Simulation summary

trigonal Ga₁₈Lu₁₇TlO₅₄ (P3m1)
functional: r²SCAN
density: 8.20 g/cc
E_compound − E_competing phases: 21 meV/atom
E_coh per atom: 5.97 eV/atom

tetragonal In₂CsTe₄ (I422)
functional: r²SCAN+rVV10
remark: the magnetic order is undecided
maximum local magnetic moment: 0.12 μ_B
μ0M: 0.04 T
unsigned degree of spin polarisation at EF: 67 %
ferromagnetic stabilization energy relative to the lowest competing magnetic order: 3 meV per magnetic atom

monoclinic La₂LiSbO₆ (P2₁/c)
functional: HSE
net magnetization: 0.00 μB per atom

cubic Be₃Zn₄Si₃O₁₃ (P-43n)
functional: r²SCAN
density: 3.88 g/cc
E_compound − E_competing phases: 20 meV/atom
E_coh per atom: 5.50 eV/atom

tetragonal MgNa₂GeTe₄ (I-42m)
functional: r²SCAN+rVV10
density: 3.83 g/cc
E_compound − E_competing phases: 126 meV/atom
E_coh per atom: 2.90 eV/atom

tetragonal Ru₃Sr₂O₁₂ (I4₁/a)
functional: r²SCAN
remark: the magnetic order is undecided
maximum local magnetic moment: 0.60 μ_B
μ0M: 0.17 T
unsigned degree of spin polarisation at EF: 100 %
ferromagnetic stabilization energy relative to the lowest competing magnetic order: 1 meV per magnetic atom

orthorhombic AlNd₃LaLiO₈ (Amm2)
functional: r²SCAN
mean atomic volume: 12.4 Å³/atom

orthorhombic Mg₂₂Li₂N₇F₂₅ (Pmm2)
functional: r²SCAN+rVV10
bulk modulus: 111 GPa

trigonal Y₃HO₃ClF (P-3m1)
functional: r²SCAN+rVV10
formation energy per atom: -3.39 eV/atom

(As4SeS2)(As4S3)2 (P-1)
functional: r²SCAN+rVV10
calculated VBM–CBM gap: 2.17 eV

orthorhombic Be₃Ni (Immm)
functional: r²SCAN
density: 4.28 g/cc
E_coh per atom: 4.31 eV/atom
density of states at the Fermi level: 0.209 per eV per atom

Zr3InN (Cmcm)
functional: r²SCAN
mean atomic volume: 18.5 Å³/atom

monoclinic Mn₃Cu₂O₈ (C2/m)
functional: r²SCAN+U
bulk modulus: 159 GPa

orthorhombic CuBaKTeO₆(121) surface (Imm2)
functional: r²SCAN+rVV10
surface energy per unit area: 0.65 J m-2

Y5Th2Sc2 (Cmcm)
functional: r²SCAN+rVV10
formation energy per atom: 0.08 eV/atom

tetragonal SnIn₂CdAs₄ (I-42m)
functional: r²SCAN+rVV10
modulus of elasticity in shear: 27 GPa
tensile modulus: 70 GPa